Within r²SCAN-D4//ωB97X-D3(BJ), dissociative electron attachment to gas-phase CF3O yielding F⁻ and COF2 (parent molecule: trifluoromethoxy radical) (remark: not checked against measurements) is found to have a 0 K thermochemical limit for the reaction of -2.06 eV.
Within HSE06-D3(BJ)//r²SCAN+rVV10, a full inhibitor layer of butyl(dimethylamino)dimethylsilane (bound by SiMe2(nBu)(NMe2) + H* → SiC6H15* + C2H7N) on OH-terminated amorphous HfO2 (6.7 OH nm⁻²) (2.5 molecules per nm² in a 1.19 nm² surface cell) (remark: r2SCAN+rVV10 missed its lab check on layers' densities and losses; one patch of a glass that a learned potential made) is found to have a layer-averaged reaction energy per molecule of -1.33 eV and a ΔE_rxn for re-adsorbing the most weakly bound molecule of -1.07 eV.